First-principles data

[MS2] CsCl-type SiRu (Pm-3m, no. 221), point defect Hf(Si), site fraction 1/16: electronic DOS in a window of about ±0.4 eV centered on the Fermi energy = 0.149 states/eV per atom